At the r2SCAN level, the Sn_Si defect in Fe5Si (P-3m1) (site fraction 1/6) (remark: doubtful: it includes the strain energy of another functional's geometry) shows a ΔE_sub of 1.6 eV.
At the MS1 level, the Ge_B defect (site 1 of 2) in InAl3B2As6 (P1) (site fraction 1/4) (remark: doubtful: it includes the strain energy of another functional's geometry) shows a ΔE_sub of -1.0 eV.
At the BEEF-vdW level, the I_Te defect in AgInSeTe (R3m) (site fraction 1/7) (remark: doubtful: it includes the strain energy of another functional's geometry) shows a ΔE_sub of -0.6 eV.
At the TM level, the Hg_Cd defect (site 4 of 4) in MgCd4S3Se2 (Cm) (site fraction 1/16) (remark: doubtful: it includes the strain energy of another functional's geometry) shows a ΔE_sub of 0.9 eV.